Calculated properties

amorphous SiO2 with 4.1 OH per nm², band of the O-H stretch of OH bonded to Si (2 modes per cell) at the reacting site before the step O-H* + SiMe3Cl → O-SiMe2Cl* + CH4, 1.5 nm² cell; r²SCAN+rVV10 (remark: such values missed their lab check in r2SCAN+rVV10; one small patch, and a learned potential made the glass); harmonic wavenumber (intensity-weighted mean): 3842 cm-1; anharmonic wavenumber (Morse estimate): 3657 cm-1; harmonic wavenumber with D in place of H: 2798 cm-1
diamond cubic Si, Bi$_{Si}$-N$_{i}$ associate, charge +1, Cs symmetry, local vibrational mode: the 2nd highest of 3; HSE06 at r²SCAN's lattice; harmonic wavenumber (64-site cell, one k-point): 787 cm-1